{"formula": "silicon-I", "case": "carbon–indium defect pair (C_Si–In_Si), charge 0, spin 1/2, about Cs symmetry, nucleus: In with 1 C at 2.31 Å and 3 Si at 2.56 to 2.61 Å, part of the defect, 2.61 Å from the atom with the most spin", "xc": "DD-PBE0 on HSE06 geometries", "remark": "the cell is far too small for this state; the isotropic part lacks core polarization", "isotropic hyperfine coupling constant a_iso for ¹¹⁵In [MHz]": -58.9, "b(¹¹⁵In) (A∥ = a + 2b) [MHz]": 31.7}
{"formula": "bixbyite indium(III) oxide", "sg": "No. 206", "case": "rhodium on the indium site (Rh_In), charge +2, spin 1, on the In site with 6 O at a mean 2.18 Å, about Ci symmetry, nucleus: In with 6 O at 2.10 to 2.27 Å, 3.87 Å from the atom with the most spin, mean of 2 alike", "xc": "r²SCAN on HSE06 geometries", "remark": "the isotropic part lacks core polarization", "isotropic hyperfine coupling constant a_iso for ¹¹⁵In [MHz]": -19.5, "b(¹¹⁵In) (A∥ = a + 2b) [MHz]": 1.10}
{"formula": "zinc-blende indium phosphide", "sg": "No. 216", "case": "nitrogen–oxygen defect pair (N_P–O_P), charge 0, spin 1/2, about Cs symmetry, nucleus: In with 4 P at 2.56 Å, 4.25 Å from the atom with the most spin, mean of 2 alike", "xc": "DD-PBE0 on HSE06 geometries", "remark": "the isotropic part lacks core polarization", "isotropic hyperfine coupling constant a_iso for ¹¹⁵In [MHz]": 106, "b(¹¹⁵In) (A∥ = a + 2b) [MHz]": 5.35}
{"formula": "wurtzite GaN", "sg": "P63mc", "case": "Fe on Ga's site next to In on Ga's site, charge +1, spin 2, about Cs symmetry, nucleus: In with 4 N at 2.09 to 2.16 Å, part of the defect, 3.2 Å from the atom with the most spin", "xc": "r²SCAN on HSE06 geometries", "remark": "the isotropic part lacks core polarization", "isotropic hyperfine coupling constant a_iso for ¹¹⁵In [MHz]": 22.6, "b(¹¹⁵In) (A∥ = a + 2b) [MHz]": 0.39}
{"formula": "InGaZnO₄ (IGZO)", "sg": "No. 10", "case": "tungsten–fluorine defect pair (W_In–Fᵢ), Ga and Zn ordered in rows, charge +1, spin 1/2, on the In site with 6 O at a mean 2.19 Å, about Cs symmetry, nucleus: In with 6 O at 2.14 to 2.24 Å, 3.31 Å from the atom with the most spin, mean of 2 alike", "xc": "PBEsol on HSE06 geometries", "remark": "sensitive to the k-mesh; the isotropic part lacks core polarization", "isotropic hyperfine coupling constant a_iso for ¹¹⁵In [MHz]": 965, "b(¹¹⁵In) (A∥ = a + 2b) [MHz]": 7.15}